Simulation summary

Q: What does RPA@PBEsol give for PtNi₄Hf [#216] (remark: doubtful: it includes the strain energy of another functional's geometry)?
A: The formation energy is -0.50 eV per atom.

Task: estimate the AM05 result for Cu₂ZrLaSb₂ [#164].
Answer: formation energy -0.62 eV per atom